Formula, Space group, System, Theory, Result
orthorhombic LiTlCl2, Cmcm, +1.5% equibiaxial strain in (010), DFT-PBEsol, "strain energy 0.876 meV atom⁻¹; average in-plane normal stress (+ tensile, − compressive) 0.373 GPa"
Ga4AlN5, R3m, -, DFT-HSE06, mean atomic volume 11.2 Å³ per atom